Calculations on the gas-phase reaction GeCl(OH)3 → Ge(OH)3 + Cl with ωB97M(2)//PBE0-D3(BJ) yield a bond dissociation enthalpy at 298 K of 404.6 kJ mol⁻¹. With rev-vdW-DF2 in Quantum ESPRESSO on VASP's geometries, we obtain for an R-type (AbA BcB) heterobilayer of WSSe atop WSe2 (S-W-Se with S at the interface) (stacking listed bottom to top, anions in uppercase, layers strained to a common in-plane lattice constant) (remark: not checked against measurements; a Janus layer's step is sensitive to this code's pseudopotentials) an electrostatic potential jump from the vacuum below to the vacuum above of 496.8 mV. Calculations on migration of the H atom from a deeper site toward the Si-terminated (011) surface of IrSi (axes b < a < c, the most weakly bound atom of an adsorbed layer of 10.2 H atoms/nm² (8 per cell), with the others left on the surface, from its most stable site 2.15 to 4.3 Å deep to that up to 2.15 Å deep) with BEEF-vdW on rescaled rev-vdW-DF2 geometries (remark: not checked against measurements; a whole plane shifted sideways, so it may depend on the slab's size) yield an overall ΔE‡ (no ZPE correction) of 0.44 eV. With HSE06-D3//r²SCAN+rVV10, we obtain for HI adsorbed on H-terminated Si(100)-(2×1) with one H per dimer atom (molecularly adsorbed at 0.85 per nm²) (remark: not checked against measurements) an E_ads (negative for stable adsorption) of -0.27 eV. Calculations on interstitial Zn in alpha-GeTe in R3m (with the pure elements as reservoirs) with DFT-HSE06 (remark: a lower state may be missing; not checked against measurements) yield a formation energy with the Fermi level at midgap of 1.41 eV, a lowest-formation-energy charge state at midgap of 2 e, a charge-state +2 formation energy (E_F at the VB maximum) of 0.68 eV and a charge-state 0 formation energy (E_F at the VB maximum) of 1.57 eV. Calculations on the reaction O-[C4H12NSi]* + Hf(NMe2)4 → O-Hf(NMe2)3* + [C4H12NSi]NMe2* (Hf(NMe2)4 = tetrakis(dimethylamido)hafnium) at a full inhibitor layer of bis(dimethylamino)dimethylsilane (bound by SiMe2(NMe2)2 + H* → SiC4H12N* + C2H7N; 2.3 per nm²), less one molecule per cell, on hydroxylated monoclinic ZrO2 (-111) surface with a bridging OH density of 4.5 nm⁻² (supercell area of 1.33 nm²) with rev-vdW-DF2//r²SCAN+rVV10 (remark: not checked against measurements; an unconfirmed saddle) yield a saddle-point energy relative to the isolated reactants of 2.05 eV and an activation barrier relative to the adsorbed state of 3.52 eV. Calculations on RuTiP in P-62m (relaxed using the r2SCAN functional) with LAK + Boltzmann transport with a constant mean free path (remark: not checked against measurements) yield a transverse orbital magnetoresistance ratio averaged over three axes for field times mean free path of 100 T nm of 2.2 %, a transverse orbital magnetoresistance ratio averaged over three axes for field times mean free path of 1000 T nm of 52 %, a three-axis-averaged longitudinal orbital magnetoresistance at Bλ = 100 T·nm of 1.0 % and a three-axis-averaged longitudinal orbital magnetoresistance at Bλ = 1000 T·nm of 23 %. Calculations on Ru adatom on free-standing monolayer 2H-MoSe2 with DFT-HSE06 (remark: the same atoms are lower as another defect; such values missed their lab check) yield a (0/+) CTL above the VBM of 0.83 eV, a (0/+) CTL below the CBM of 1.15 eV, a (+1/0) charge transition level relative to the vacuum level of -4.90 eV, a (-/0) CTL above the VBM of 1.81 eV, a (-/0) CTL below the CBM of 0.17 eV and a (0/-1) charge transition level relative to the vacuum level of -3.91 eV. Calculations on an O atom (bonded to 1 Ga and 3 Zn at 1.87 to 2.26 Å) in amorphous 3:1:2 indium-gallium-zinc oxide (pristine, quenched model 5) with DFT-r2SCAN (remark: such values missed their lab check; a learned potential made the glass) yield a ¹⁷O quadrupolar coupling constant C_Q of -3.87 MHz and an asymmetry η_Q of the quadrupole coupling tensor of 0.73. Calculations on gaseous SiH(NMe2)2⁺ (cation of: bis(dimethylamido)hydridosilicon) with ωB97M-V//ωB97X-D3(BJ) yield a spin multiplicity of the ground state of 1. With DFT-r2SCAN, we obtain for an interstitial O2 molecule in amorphous In-Ga-Zn oxide (In:Ga:Zn = 1:1:4) (at a site beside a void where it rests at charge 0 as a triplet O2 molecule, with O bonded to Zn at 2.41 Å, and O bonded to Zn at 2.22 Å) (remark: a learned potential made the glass; not checked against measurements, and a related check on crystals missed; one site in one model) a correlation energy U of 0.73 eV. Calculations on a neutral Be atom on Ga's site in H-covered GaN(0001) (H on three top atoms in four, 1.05 nm² cell) with r²SCAN+rVV10 (remark: the polar slab has an unscreened field) yield a mean length of the Be atom's bonds to the host (in the top atomic layer (a covered site)) of 1.72 Å, a mean length of the Be atom's bonds to the host (in the top atomic layer (a threefold site)) of 1.71 Å, an average Be–host bond length for Be in the third atomic layer of 1.82 Å and a mean length of the Be atom's bonds to the host (in the fifth atomic layer) of 1.82 Å. Calculations on the reaction Ru(chd)(CO)3 → Ru(chd)(CO)2* + CO (Ru(chd)(CO)3 = tricarbonyl(1,3-cyclohexadiene)ruthenium) on (0001) surface of β-Si3N4 with 6.0 OH and 6.0 NH groups per square nanometre (supercell area of 1.50 nm²) with r²SCAN+rVV10 (remark: not checked against measurements; the slab has a lower form) yield a reaction energy to the adsorbed products, relative to the separated reactants of 0.71 eV, a net reaction energy with reactants and products at infinite separation of 0.88 eV and an energy required to desorb the gaseous product of 0.16 eV. With HSE06 + one-dimensional multiphonon theory, we obtain for indium-site nickel in bixbyite indium oxide (6-fold O-coordinated In site, mean distance 2.18 Å, total magnetic moment 0 μB for q = +1 and 1 μB for q = 0) (remark: a lower electronic state was found; the host also self-traps holes; other routes probably dominate; such values missed their lab check badly, and real capture can be far faster) a direct multiphonon-emission cross section for valence-band hole capture at 300 K, q = 0 of 3e-16 cm², a direct multiphonon-emission cross section for valence-band hole capture at 150 K, q = 0 of 4.9e-16 cm², a direct multiphonon-emission cross section for valence-band hole capture at 450 K, q = 0 of 2.1e-16 cm², a hole capture coefficient C_p at 300 K by direct multiphonon capture, initial charge state 0 of 1.6e-09 cm³/s and an E_a of the hole-capture cross-section σ_p(T) around 300 K (initial charge state q = 0) of -0.02 eV. With PBEsol on HSE06 geometries, we obtain for interstitial H (charge +1; 1.3 Å into the amorphous SiO2 from the interface; nearest its centre are H at 0.0 Å, O at 1.0 Å and O at 1.9 Å) in a stack of SiO2 on Si0.75Ge0.25(110) strained to Si (remark: atoms' shifts narrowly missed their lab check; one small model of the interface) a defect-induced initial-state O 1s core-level shift for one atom 3.5 Å from the defect center of 0.43 eV, an initial-state contribution to the defect-induced O 1s binding-energy shift ΔE_B of an individual atom 3.6 Å from the defect center (algebraically lower of 2 distinct shifts at that distance) of 0.39 eV, a defect-induced initial-state O 1s binding-energy shift for one atom 3.6 Å from the defect center (higher-valued of 2 site types at that distance) of 0.46 eV and a defect-induced initial-state Si 2p core-level shift for one atom 3.8 Å from the defect center of 0.35 eV. With PBE0-D3(BJ), we obtain for the gas-phase reaction Al(CH3CH(CH2)CH3)2(hfac) → Al(CH3CH(CH2)CH3)(hfac)(CH3) + CH3CHCH2 (hfac: hexafluoroacetylacetonate) a ν‡ (magnitude of the imaginary frequency) of 387 cm^-1, a C–C distance at the transition state (breaking bond) of 2.252 Å, a transition-state Al–C bond length for the bond being broken of 2.065 Å and an aluminum-carbon distance in the activated complex (bond being formed) of 2.167 Å. With RPBE ΔSCF on r²SCAN+rVV10 geometries, we obtain for a surface Ru atom (bonded to H, 6 Al and 4 Ru, and to Si of the adsorbate; 0.1 Å above the adsorbate-free surface's top heavy atom; one of 4 alike) beside reacted Si2H6 (split into 2 × SiH (on Ru) and 4 × H (on Ru)) on bare RuAl(110) surface (surface coverage 1.00 nm⁻²) (remark: its lab check passed, but had no case like this; its calibration, in a metal, may not carry over; other products may be lower) a BE(Ru 3d5/2) relative to the Fermi edge with single-line experimental calibration of 279.07 eV. Calculations on an O atom (neighbours Ga at 1.79 Å (which has 3 O), In at 2.14 Å (5 O), In at 2.25 Å (6 O); 1.99 Å from the defect) at an O vacancy (charge +2; the missing O was bonded to 1 In and 2 Ga; nearest metals Ga at 2.2 Å, In at 2.5 Å, Ga at 2.7 Å, Ga at 3.2 Å and In at 3.7 Å) in a-InGaZnO4 (cooling rate 3 K/ps) with DFT-r2SCAN (remark: such values missed their lab check; a learned potential made the glass; includes a lasting rearrangement of the glass) yield a ¹⁷O quadrupolar coupling constant C_Q of 5.85 MHz and an asymmetry η_Q of the quadrupole coupling tensor of 0.38. With DFT-r2SCAN, we obtain for a copper interstitial defect in alpha-quartz silica (total magnetic moment 1 μB for q = 0 and 0 μB for q = -1, metastable configuration at q = -1) (remark: one charge is never the lowest (negative U); such energies were too low in their lab check) a vertical luminescence energy for conduction-band electron capture, initial defect charge 0 of 0.30 eV, a vertical excitation energy from the defect level to the CBM, initial charge state -1 of 3.13 eV, an E_em^vert (h⁺ capture, initial q = -1) of 3.48 eV and a Franck-Condon photoionization energy for hole release from charge 0 of 6.30 eV. Calculations on the initial uptake of tricarbonyl(trimethylenemethane)ruthenium with no inhibitor on disordered RuO2 layer on Ru(0001), with 3.8 OH per nm² (a model of ruthenium's native oxide) versus amorphous SiO2 with 4.1 OH per nm² (under 10 Pa of precursor) with transition-state theory on rev-vdW-DF2//r²SCAN+rVV10 (no better than guessing on published processes) (remark: this method missed its lab check on sticking probabilities; first steps on ideal surfaces, not a film's selectivity; one patch of a glass that a learned potential made; the limits are for a further step that takes 1 s or no time; the reference surface relaxed to a lower form; the slab has a lower form; this approach missed its lab check on selectivity; uptake on oxidised Ru may be too low) yield a lower limit of the base-10 logarithm of the rate of uptake on oxidised Ru relative to that on SiO2 at 250 °C of -1.1, a lower limit of the base-10 logarithm of the rate of uptake on oxidised Ru relative to that on SiO2 at 350 °C of -2.8, an upper end of the estimated range of log10 of the oxidized Ru to SiO2 uptake rate ratio at 250 °C of 3.6 and an upper end of the estimated range of log10 of the oxidized Ru to SiO2 uptake rate ratio at 350 °C of 5.2. Calculations on V_O near the Al2O3/GaN(0001) interface (4.7 Å deep in a-Al2O3 on N-face GaN (000-1), interface 2, 3 Al neighbours) with DFT-HSE06 (remark: one site in one model; this method missed its lab check) yield an A_iso(27Al) of the atom with the highest spin population, q = +1 of 325.8 MHz. Calculations on one H2O molecule in amorphous SiN:H containing 20 at.% hydrogen (modeled as Si44N62H26) (at the migration bottleneck of one glass model, centred 0.62 Å from the nearest atom before gas insertion, tightest contact 1.40 Å from guest H to host H) with transition-state theory on r²SCAN+rVV10 (remark: not checked against measurements; the glass is a bond-switching model; for the intact gas, which may also react with the glass; uncertain by an order of magnitude or more; a real film may be far more permeable) yield a common logarithm of that cell's permeation coefficient in mol/(m s Pa) for a dilute gas at 200 °C of -33.4 and a common logarithm of that cell's permeation coefficient in mol/(m s Pa) for a dilute gas at 400 °C of -28.0. With RPBE//r²SCAN+rVV10, we obtain for the reaction O-H* + GaEt3 → O-GaEt2* + C2H6 (first ligand exchange) on hydroxylated (-111) surface of monoclinic HfO2, bearing 2.3 terminal and 2.3 bridging OH groups per square nanometre (surface supercell of 1.31 nm²) (remark: not checked against measurements; other bonds change too) a net reaction energy including product desorption, from separated reactants to separated products of -1.33 eV and a pre-desorption reaction energy, from separated reactants to adsorbed products of -0.29 eV. Calculations on the surface reaction C5H5* + O* → cyclo[CCHCHCHCH]* + OH* over W(110) with rev-vdW-DF2 yield a transition-state C–H bond length for the bond being broken of 1.56 Å, a hydrogen-oxygen distance in the activated complex (bond being formed) of 1.15 Å, a magnitude of the TS imaginary frequency with the slab atoms held fixed of 980 cm^-1, a transition-state net Bader charge of the adsorbate of -1.93 e and a zero-point energy correction to the forward activation energy of -0.14 eV.